PBE0-D3(BJ)//ωB97X-D3(BJ) gives the electron-impact fragmentation of Ir(CO)(NO) gas into the anion Ir(NO)⁻ and the cation CO⁺ (remark: not checked against measurements) a thermochemical threshold energy at 0 K of 15.23 eV. ωB97X-D3(BJ) predicts that the gas-phase oxidative addition Rh(acac)(CO) + NH3 → RhH(acac)(NH2)(CO) (acac: acetylacetonate) (remark: a species has a lower, rearranged form) has a N-H distance (broken bond, in the product) of 2.70 Å, a N-H Mayer bond order (broken bond, in the product) of 0.04, a Rh-N distance (new bond in the product) of 1.94 Å, a Rh-N Mayer bond order (new bond in the product) of 1.07, a Rh-H distance (new bond in the product) of 1.50 Å and a Rh-H Mayer bond order (new bond in the product) of 0.96. r2SCAN+rVV10 predicts that an unsupported (-201) thin film of β-phase (C2/m) Ga2O3 with a thickness of 6 cation layers (indexed on a 12.2 × 3.0 × 5.8 Å cell, 2×1 cell, with 1 H2O taken up on each face per 45 Å² cell) (remark: not checked against measurements) has an energy relative to the bulk β (C2/m) phase and free H2O at 0 K of 164.7 meV per cation. DFT-HSE06 gives Nb3Be2 intermetallic (space group P4/mbm, #127) (r2SCAN structure) a product ρλ of resistivity and mean free path (constant mean free path, along a) of 11.4 ×10⁻¹⁶ Ω m², a product ρλ of resistivity and mean free path (constant mean free path, along c) of 7.79 ×10⁻¹⁶ Ω m² and a product ρλ of resistivity and mean free path (constant mean free path, from the conductivity's mean over directions) of 9.87 ×10⁻¹⁶ Ω m². r2SCAN with semicore states predicts that the 91 O atoms in amorphous indium gallium zinc oxide with an atomic ratio of In:Ga:Zn = 2:1:2 (defect-free, quenched sample 4) (remark: such values missed their lab check; a learned potential made the glass) has a mean size of the quadrupole coupling C_Q of ¹⁷O (over all) of 3.37 MHz, a mean size of the quadrupole coupling C_Q of ¹⁷O (over the 33 bonded to 3 metals) of 4.72 MHz and a mean size of the quadrupole coupling C_Q of ¹⁷O (over the 57 bonded to 4 metals) of 2.62 MHz. DFT-r2SCAN gives an O vacancy holding two H in amorphous Ga-Zn oxide (Ga:Zn = 5:1) (8 sampled sites that can trap electrons, Fermi level at the conduction band minimum) (remark: a learned potential made the glass; not checked against measurements) a share of sites whose stable charge is +2 of 75 % and a share of sites whose stable charge is 0 of 25 %. optB88-vdW//rev-vdW-DF2 predicts that adsorbed SiH3CH2CHCH2 on the Si-terminated (011) facet of PtSi (axes chosen so that b < a < c) (remark: the same calculation in rev-vdW-DF2 missed its lab check on binding energies) has a harmonic free energy of adsorption at 10 Pa (200 °C) of -0.30 eV, a harmonic free energy of adsorption at 10 Pa (300 °C) of -0.02 eV and a harmonic free energy of adsorption at 10 Pa (400 °C) of 0.27 eV. PBEsol on r2SCAN+rVV10 geometries predicts that perovskite SrTiO3 with 1 Al for Ti and 1 Ta for Ti in 4 formula units (lowest arrangement found, stress-free, space group P4/m, pseudocubic axes a ≤ b ≤ c) (remark: not checked against measurements) has a mean Born effective charge of Al along a of 4.02 e, a mean Born effective charge of Al along b of 4.02 e, a mean Born effective charge of Al along c of 3.88 e, a mean Born effective charge of Ti along a of 6.15 e, a mean Born effective charge of Ti along b of 6.15 e and a mean Born effective charge of Ti along c of 7.25 e. PBE0-D3(BJ)//ωB97X-D3(BJ) gives the electron-induced loss of a singly charged oxygen cation from gas-phase SOBr2 leaving neutral SBr2 and 2 free electrons (remark: not checked against measurements) a thermochemical threshold energy at 0 K of 18.06 eV. PBEsol on HSE06 geometries predicts that Pt at the Zn position (PtZn) in wurtzite zinc oxide (charge +1, spin 1/2, about Cs symmetry, nucleus: Pt with 5 O at 2.03 to 2.21 Å, part of the defect and with the most spin) (remark: transition-metal guests' couplings missed their lab check; much of the isotropic part may be the PAW potential's error; the orbital term is left out, and may be large) has an isotropic ¹⁹⁵Pt hyperfine coupling a of 1615 MHz. ωB97M-V/SMD//B3LYP-D4 with no outer waters gives [Cr(H2O)6]^3+ + C2O4^2- = [Cr(C2O4)(H2O)4]^+ + 2 H2O (aqueous) (ligand, in any protonation state: oxalate) (remark: this method missed its lab check; the method's mean absolute error on like measurements is 8.1 log units) a log10 of the binding constant at 25 °C of 26.1 and a standard Gibbs energy of reaction at 25 °C of -149.1 kJ/mol. RPBE//r2SCAN+rVV10 gives the etch step (*Si)2(*SiF)Si• + CCl4(g) → (*Si)2(*SiF)SiCl + CCl3(g) (the dangling bond taking Cl from CCl4) on dimer-reconstructed Si(100)-(2×1) surface with each dimer atom capped by one F (1.18 nm² cell) (remark: r2SCAN+rVV10 missed its lab check on barriers; no saddle was found; semilocal DFT tends to lower or remove radicals' barriers; the barrier from the intact adsorbed state is unknown) an overall barrier (largest rise from any state to a later one, desorption included) of 0.00 eV.